First-principles data

When the Mg$_5$Cu(10$\bar{1}$0) surface (P$\bar{6}$2m, No. 189) (film thickness 18.4 Å) is calculated with rVV10, the mean density of states in a window of roughly ±0.2 eV centred on E$_F$ is 0.406 states/eV per atom.